Calculated properties

Crystal, Symmetry, Case, Method, Work function φ [eV]
Sc₄CSn₂, I4/mmm, "(001) face, 22.2 Å film", r²SCAN, 3.58